Computed values

| Compound | System | Theory | Remark | Result |
|---|---|---|---|---|
| the aqueous cleavage of the Ga-P bond of Ga(OH)2(H2O)-PH2 (a cluster model of GaP) by H3PO4 | 1 further explicit water, etchant at 1 mol/L, a path on which the metal first binds the new group | ωB97M-V/C-PCM//B3LYP-D4 | this method missed its lab check; in ωB97M-V/SMD it lies below a neighboring minimum, so is no barrier from that side; includes the metal's uptake of water; the metal may hold too few waters | G_rel of the 3rd TS (Ga-P bond-breaking step, T = 25 °C, zero at isolated reactants) -40.8 kJ/mol |
| aq. Br2 oxidation of Ga(OH)2(H2O)-SbH2 (Ga-Sb bond, GaSb cluster model) | 3 additional explicit water molecules, 1 M etchant, stepwise oxidation | ωB97M-V/SMD//B3LYP-D4 | this method missed its lab check; in ωB97M-V/SMD it lies below a neighboring minimum, so is no barrier from that side; includes the metal's uptake of water; the metal may hold too few waters | G_rel of the 3rd TS (Ga-Sb bond-breaking step, T = 25 °C, zero at isolated reactants) -201.9 kJ/mol |
| Si–N bond cleavage in Si(NH2)(OH)2-N(SiH3)2 (a silicon nitride cluster model) by OH⁻ with N(CH3)4⁺ in aqueous solution | associative route in 1 M pre-associated etchant with 3 extra explicit solvent waters | ωB97M-V/C-PCM//B3LYP-D4 | this method missed its lab check; in ωB97M-V/SMD it lies below a neighboring minimum, so is no barrier from that side | Gibbs energy ΔG of transition state 3 (hydrogen transfer step) with respect to infinitely separated reactants at 25 °C 2.7 kJ/mol |
| aqueous cleavage of the Si-O bond of SiF-O at a corner of the prism Si6O9, on the edge between its two triangles, whose other corners bear H (a cluster model of SiO2) by acid hydrolysis with H3O⁺ | microsolvated by 3 extra waters, 1 mol/L etchant, associative route | r2SCAN-D4/SMD//B3LYP-D4 | this method missed its lab check; in ωB97M-V/SMD it lies below a neighboring minimum, so is no barrier from that side; probably too high, as the hydronium must stay beside the bond | Gibbs energy ΔG of transition state 3 (hydrogen transfer step) with respect to infinitely separated reactants at 25 °C 88.5 kJ/mol |